Relaxed structures from a DFT study of In on Zn's site next to a vacancy of Zn in ZnO (P63mc)

They can include metastable forms and reference structures, such as a clean host or a free molecule. Learned potentials proposed many of the starting structures, and made any amorphous part.

A periodic cell (InO70Zn68, net moment 1 μB), relaxed in HSE06:
139
Lattice="0 11.2078 -5.2115 8.0885 -8.4059 -5.2115 -8.0885 -8.4059 -5.2115" pbc="T T T"
O -0.007 -9.325 -13.667
O -0.016 -3.729 -13.66
Zn 1.62 -4.648 -13.083
Zn 0.001 -7.463 -13.046
Zn -1.611 -4.672 -13.037
Zn -3.211 -1.902 -13.04
Zn 0.004 -1.871 -13.037
Zn 3.235 -1.857 -13.013
O 1.62 -10.251 -11.056
O -1.622 -10.245 -11.051
O -3.243 -7.458 -11.051
O 0.006 -7.46 -11.071
O 3.234 -7.464 -11.071
O -1.613 -4.677 -11.052
O 1.619 -4.673 -11.09
O -3.213 -1.89 -11.056
O 0.006 -1.875 -11.058
O -4.758 0.882 -11.084
O -1.592 0.921 -11.061
O 1.615 0.927 -11.054
O -0.01 -13.008 -11.048
O 3.228 -1.874 -11.04
O 4.82 0.92 -11.042
In -6.469 1.944 -10.676
Zn -0.027 -14.874 -10.464
Zn -1.638 -12.117 -10.437
Zn 1.61 -12.116 -10.414
Zn 0.002 -9.327 -10.431
Zn -1.613 -6.541 -10.436
Zn 1.626 -6.528 -10.436
Zn -3.23 -3.754 -10.432
Zn 0.011 -3.74 -10.436
Zn 3.233 -3.745 -10.426
Zn -4.83 -0.993 -10.425
Zn -1.601 -0.947 -10.423
Zn 1.615 -0.94 -10.42
Zn 4.839 -0.948 -10.408
Zn -3.168 1.869 -10.411
Zn 0.014 1.87 -10.427
Zn 3.215 1.868 -10.411
Zn 6.402 1.883 -10.425
O -1.615 -12.148 -8.453
O -3.204 -9.351 -8.457
O 0.005 -9.332 -8.453
O 3.221 -9.336 -8.451
O -1.622 -6.538 -8.45
O 1.611 -6.533 -8.459
O -4.626 -6.396 -8.531
O -6.479 -3.703 -8.456
O -3.238 -3.734 -8.45
O -0.003 -3.732 -8.452
O -4.851 -0.934 -8.455
O -6.466 1.861 -8.528
O -3.233 1.864 -8.452
O 0 1.862 -8.457
O 4.855 4.644 -8.456
O -1.623 4.652 -8.451
O 1.611 4.665 -8.454
O 1.62 -12.138 -8.439
O 4.828 -6.548 -8.436
O 3.232 -3.73 -8.444
O 6.457 -3.699 -8.439
O -1.608 -0.94 -8.448
O 1.611 -0.942 -8.447
O 4.834 -0.927 -8.43
O 3.218 1.863 -8.43
O 6.467 1.864 -8.45
O -4.821 4.685 -8.416
Zn -4.806 -10.335 -7.905
Zn -1.59 -10.294 -7.828
Zn 1.617 -10.272 -7.818
Zn 4.832 -10.268 -7.811
Zn -3.168 -7.536 -7.78
Zn 0.011 -7.469 -7.824
Zn 3.229 -7.471 -7.816
Zn -1.613 -4.664 -7.824
Zn 1.62 -4.666 -7.828
Zn 4.864 -4.678 -7.838
Zn -4.885 -4.56 -7.775
Zn -3.226 -1.856 -7.82
Zn 0.009 -1.868 -7.787
Zn 3.219 -1.869 -7.79
Zn 6.461 -1.855 -7.817
Zn -6.483 -1.845 -7.818
Zn -4.849 0.934 -7.828
Zn -1.61 0.93 -7.816
Zn 1.598 0.913 -7.809
Zn 4.846 0.937 -7.825
Zn -3.229 3.725 -7.794
Zn -0.001 3.727 -7.822
Zn 3.227 3.742 -7.835
Zn -1.641 6.512 -7.81
Zn 1.611 6.538 -7.837
O 1.611 -4.673 -5.852
O 4.85 -4.667 -5.851
O -1.62 0.935 -5.86
O 0.004 3.741 -5.861
O -0.091 9.294 -5.872
O -3.229 -7.474 -5.832
O -0.004 -7.472 -5.849
O 3.225 -7.478 -5.835
O 6.469 -7.474 -5.832
O -1.621 -4.667 -5.849
O -4.835 -4.609 -5.831
O -3.234 -1.851 -5.849
O 0.01 -1.855 -5.81
O 3.213 -1.854 -5.809
O 1.606 0.912 -5.835
O -3.236 3.723 -5.824
O 3.228 3.741 -5.846
O -1.644 6.515 -5.835
O 1.616 6.55 -5.849
O -6.443 -7.297 -5.7
Zn 3.193 1.859 -5.306
Zn -4.803 -6.46 -5.19
Zn -1.604 -6.525 -5.206
Zn 1.614 -6.534 -5.217
Zn 4.849 -6.534 -5.23
Zn -3.208 -3.701 -5.196
Zn 0.002 -3.732 -5.22
Zn 3.229 -3.738 -5.232
Zn -4.85 -0.92 -5.216
Zn -1.616 -0.913 -5.215
Zn 4.842 -0.927 -5.232
Zn -3.223 1.855 -5.193
Zn 0.003 1.865 -5.156
Zn -1.612 4.641 -5.193
Zn 1.601 4.67 -5.222
Zn -0.029 7.419 -5.215
Zn 1.607 -0.904 -5.05
O 3.261 -3.807 -3.253
O -0.115 1.957 -3.273
O -0.03 -3.789 -3.245
O -3.239 -3.731 -3.226
O -1.657 -0.936 -3.239
O 1.63 -1.089 -3.118
Zn -0.049 -1.895 -2.697
Zn -1.568 0.947 -2.618
Zn -0.003 3.716 -2.611

A periodic cell (InO70Zn68, charge -1), relaxed in HSE06:
139
Lattice="0 11.2078 -5.2115 8.0885 -8.4059 -5.2115 -8.0885 -8.4059 -5.2115" pbc="T T T"
O -0.008 -9.341 -13.667
O 0.007 -3.74 -13.663
Zn 0.001 -7.475 -13.045
Zn -1.605 -4.683 -13.018
Zn 1.618 -4.68 -13.048
Zn 0.004 -1.868 -13.021
Zn 3.228 -1.873 -13.028
Zn -3.242 -1.842 -13.032
O -0.008 -13.041 -11.051
O -1.625 -10.268 -11.069
O 1.607 -10.261 -11.054
O -3.231 -7.467 -11.064
O 0.005 -7.478 -11.074
O 3.227 -7.468 -11.124
O 1.62 -4.685 -11.074
O 3.228 -1.877 -11.056
O 1.643 0.927 -11.052
O 4.823 0.928 -11.056
O -1.589 -4.698 -11.044
O -3.175 -1.915 -11.041
O 0.026 -1.884 -11.046
O -1.541 0.913 -11.035
O -4.707 0.851 -10.827
In -6.413 1.837 -10.715
Zn -4.808 -1.019 -10.453
Zn -3.14 1.874 -10.456
Zn -0.045 -14.887 -10.42
Zn -1.642 -12.116 -10.411
Zn 1.611 -12.119 -10.421
Zn -0.025 -9.342 -10.409
Zn -1.617 -6.568 -10.401
Zn 1.622 -6.554 -10.44
Zn -3.209 -3.769 -10.425
Zn 0.012 -3.745 -10.414
Zn 3.228 -3.741 -10.429
Zn -1.591 -0.946 -10.412
Zn 1.623 -0.932 -10.41
Zn 4.835 -0.939 -10.423
Zn 0.043 1.873 -10.41
Zn 3.226 1.883 -10.4
Zn 6.407 1.885 -10.425
O 3.221 -9.327 -8.471
O -3.065 -9.234 -8.48
O 1.618 -6.539 -8.465
O 4.834 -6.532 -8.47
O 3.231 -3.724 -8.459
O 6.451 -3.713 -8.461
O 4.838 -0.927 -8.454
O -6.488 1.873 -8.547
O 6.474 1.859 -8.459
O -4.853 4.667 -8.451
O -1.621 4.66 -8.452
O -1.592 -12.152 -8.441
O 1.623 -12.147 -8.446
O 0.033 -9.343 -8.443
O -4.835 -6.486 -8.448
O -1.592 -6.499 -8.432
O -6.478 -3.728 -8.448
O -3.217 -3.728 -8.444
O 0.018 -3.712 -8.438
O -4.85 -0.973 -8.436
O -1.59 -0.942 -8.426
O 1.628 -0.924 -8.439
O -3.197 1.877 -8.439
O 0.026 1.853 -8.427
O 3.233 1.874 -8.428
O 1.598 4.642 -8.438
O 4.888 4.638 -8.443
Zn -4.835 0.923 -7.922
Zn -1.646 -10.273 -7.816
Zn 1.62 -10.276 -7.819
Zn 4.81 -10.276 -7.824
Zn -3.239 -7.486 -7.824
Zn -0.007 -7.483 -7.822
Zn 3.228 -7.468 -7.817
Zn -1.598 -4.653 -7.814
Zn 1.626 -4.674 -7.824
Zn 4.843 -4.666 -7.829
Zn -4.845 -4.632 -7.822
Zn -6.477 -1.862 -7.818
Zn -3.219 -1.864 -7.821
Zn 0.034 -1.856 -7.767
Zn 3.23 -1.865 -7.785
Zn 6.449 -1.853 -7.814
Zn -1.6 0.93 -7.82
Zn 1.636 0.922 -7.762
Zn 4.851 0.935 -7.811
Zn -3.233 3.729 -7.826
Zn -0.003 3.725 -7.821
Zn 3.242 3.765 -7.827
Zn -1.635 6.52 -7.827
Zn 1.637 6.559 -7.825
O 6.471 -7.468 -5.851
O -6.47 -7.351 -5.868
O 1.622 -4.67 -5.864
O 4.864 -4.665 -5.867
O -0.101 9.283 -5.872
O -3.229 -7.451 -5.825
O 0.018 -7.471 -5.836
O 3.243 -7.467 -5.839
O -1.613 -4.657 -5.833
O -4.849 -4.627 -5.84
O -3.23 -1.854 -5.841
O 0.034 -1.854 -5.787
O 3.222 -1.858 -5.827
O -1.617 0.937 -5.839
O 1.629 0.91 -5.783
O -3.248 3.731 -5.847
O -0.007 3.732 -5.84
O 3.241 3.741 -5.84
O -1.65 6.518 -5.849
O 1.605 6.529 -5.828
Zn -4.807 -6.477 -5.211
Zn -1.596 -6.53 -5.223
Zn 1.631 -6.514 -5.196
Zn 4.847 -6.507 -5.198
Zn -3.221 -3.713 -5.212
Zn 0.024 -3.741 -5.219
Zn 3.243 -3.712 -5.153
Zn -4.86 -0.916 -5.243
Zn -1.606 -0.929 -5.219
Zn -3.253 1.856 -5.241
Zn 0.003 1.862 -5.217
Zn 3.256 1.869 -5.218
Zn -1.631 4.651 -5.219
Zn 1.617 4.658 -5.219
Zn -0.029 7.405 -5.212
Zn 4.829 -0.944 -5.14
Zn 1.675 -0.959 -5.009
O 3.239 -3.94 -3.282
O -0.028 -3.768 -3.24
O -3.248 -3.739 -3.233
O -1.691 -0.921 -3.243
O -0.049 1.933 -3.242
O 1.457 -0.834 -3.078
Zn -0.075 -1.898 -2.696
Zn 1.609 1.026 -2.694
Zn -1.631 0.944 -2.626
Zn -0.023 3.782 -2.605
